Hg3Pb3S2Se4 [P4mm] by PET-OMat-S (machine-learned potential) -> formation energy -0.26 eV per atom